Calculated properties

- Fe₄Pd₅ (I4/mmm): PBEsol net magnetization 1.45 Bohr magnetons per atom
- Mn₂FeAl₃ (P4/mmm): HSE06 (remark: doubtful: the cells may be in different spin or electronic states, so their differences needn't come from the stated change) net magnetization 1.16 Bohr magnetons per atom
- Ir₂CoPt(110) surface (P4mm), 7.6 Å film: r2SCAN (remark: doubtful) net magnetization 0.66 Bohr magnetons per atom
- Fe₅Al₄Si(110) surface (P4/mmm), 4.0 Å film: PBEsol net magnetization 0.90 Bohr magnetons per atom
- HfCrRuAl(110) surface (F4̄3m), 19.8 Å film: mBEEF net magnetization 0.77 Bohr magnetons per atom
- Fe₂CoNi₂(101̄1) surface (R3̄m), 6.4 Å film: r2SCAN+rVV10 net magnetization 1.83 Bohr magnetons per atom
- CaV₃O₈ (C2/m): r2SCAN+rVV10 net magnetization 0.08 Bohr magnetons per atom
- Mn3Ge (P63/mmc), (10-11) surface, 6.0 Å film: PBEsol (remark: doubtful) net magnetization 1.01 Bohr magnetons per atom
- BaSrCuSi₂O₇ (P2₁): r2SCAN0 net magnetization 0.08 Bohr magnetons per atom
- MnPt₇Si₂ (I4/mmm): r2SCAN (remark: not the ground state) net magnetization 0.45 Bohr magnetons per atom
- Cs₂PuO₂Cl₄(001) surface (C2/m), 5.9 Å film: vdW-DF2 net magnetization 0.22 Bohr magnetons per atom
- Rb₂FeH₄ (I4/mmm): PBEsol+SOC net magnetization 0.29 Bohr magnetons per atom